With ωB97M-V//r²SCAN+rVV10, we obtain for the reaction O-WF5* + H2O + H2O → O-WF4(OH)* + HF + H2O (co-reactant's ligand exchange; following O-H* + WF6 → O-WF5* + HF; the grafted W is bonded to one O of the surface) on α-cristobalite SiO2(101) with 4.9 Q3 silanols (single Si-OH) per nm² (1.63 nm² cell) (remark: r2SCAN+rVV10 missed its lab check on barriers) an activation barrier relative to the adsorbed state of 0.88 eV, a transition-state energy relative to the separated reactants of -0.41 eV, an activation energy of the reverse reaction starting from the adsorbed products of 0.78 eV and an overall energy barrier including desorption (largest rise from any state to a later one) of 1.36 eV.
With r²SCAN+rVV10, we obtain for the reaction Mo(NMe2)4 → C8H23MoN4* + H* (by C-H scission; Mo(NMe2)4 = tetrakis(dimethylamido)molybdenum) on bare W(110) surface (1.13 nm² cell) (remark: this method missed its lab check on barriers; a lower, reacted state exists; other bonds change too; the adsorbed molecule has a nearly broken bond) an activation energy from the adsorbed state of 0.47 eV.
With rev-vdW-DF2//r²SCAN+rVV10, we obtain for the reaction C2H2(g) → C2H2* (addition to dangling bonds; one C atom bonds to each site) at the two atoms of one dimer (bare Si and bare Si) on clean Si(001) 2×1 (2.36 nm² cell) (remark: r2SCAN+rVV10 missed its lab check on barriers; a barrierless path may exist) an activation barrier relative to the adsorbed state of 0.04 eV, a transition-state energy relative to the separated reactants of -0.58 eV and a barrier for the reverse reaction of 2.18 eV.
Calculations on the reaction CHO2* + H* → H2 + CO2* at a full inhibitor layer of HCOOH (bound by HCOOH + NH2* → CHO2* + NH3; 4.3 per nm²) on a-Si3N4 slab terminated by NH2 (4.3 nm⁻²) and NH (4.3 nm⁻²) (1.16 nm² cell) with r²SCAN+rVV10 (remark: this method missed its lab check on layers' densities and losses; its edge-sharing tetrahedra may be unusually reactive; one patch of a glass that a learned potential made; the slab has a lower form) yield an activation barrier of 3.67 eV and a reaction energy to the separated products of 2.01 eV.